DFT results

strontium gold copper silicide SrAuCuSi2 [I-4m2], (100)-oriented surface, thickness t = 8.5 Å | HSE | E_vac − EF: 3.89 eV
intermetallic Mg4In3(0001) surface [P6_3/m], thickness t = 10.6 Å | HSE | E_vac − EF: 3.73 eV